First-principles data

Task: estimate the HSE result for Al on Si's site next to C on Si's site in beta-Si3N4 (P63/m) (net spin 1 μB at charge 0 and 0 μB at charge -1, in a metastable form at charge 0) (remark: such energies were too low in their lab check).
Answer: vertical luminescence energy for conduction-band electron capture, initial defect charge 0 4.00 eV and vertical optical transition energy for hole ionization at q = 0 1.77 eV

Q: What does LC-ωPBE-D3(BJ)/SMD//B3LYP-D4 with no outer waters give for the aqueous conversion of [MoO(C2H4NO2)(OH)2(H2O)] (distorted octahedral, doublet, ligand bound by 1 amine N and 1 carboxyl O) to [MoO(C2H5NO2)(OH)3] (trigonal bipyramidal, doublet, ligand bound by 1 carboxyl O, protonated at amine N) (balanced by liquid water; ligand, in any protonation state: glycinate) (remark: not checked against measurements)?
A: The standard ΔG at 25 °C is -0.4 kJ mol⁻¹.